Simulation summary

Sn3Pt2S8Se2 in P3m1
functional: r²SCAN+D3(BJ)
electron band mass: 0.48 mₑ

YW2B6 in P6/mmm, no. 191
functional: MACE-MPA-0 (machine-learned potential)
E_f: -0.33 eV/atom

HfSn3S3Se5 in P3m1, no. 156, uniaxially strained by +1% along [11-20]
functional: SevenNet-0+D3(BJ) (machine-learned potential)
remark: without LO-TO splitting
highest Γ-point phonon frequency: 291 1/cm

RaAuSeF in P4/nmm, no. 129, (110) in-plane biaxial strain of -1.5%
functional: hybrid DFT (HSE06)
theoretical bandgap: 1.07 eV

PtAg2 in I4/mmm
functional: hybrid DFT (HSE06)
theoretical bandgap: 0.00 eV

V2PtSi2 in Immm, no. 71
functional: hybrid DFT (HSE06)
remark: without LO-TO splitting
highest Γ-point phonon frequency: 539 1/cm

Mg8SeTe7 in P3m1, no. 156
functional: DFT-PBEsol
electron band mass: 0.23 mₑ

CaIn2Ge2 in P-3m1, no. 164
functional: DFT-PBEsol
DOS within ~0.2 eV of EF: 0.149 states/eV per atom
Voigt–Reuss–Hill shear modulus: 27.56 GPa
Hill Young's modulus EH: 69.81 GPa
elastic stiffness constant C11: 97.80 GPa
elastic stiffness constant C12: 38.10 GPa
elastic stiffness constant C13: 28.69 GPa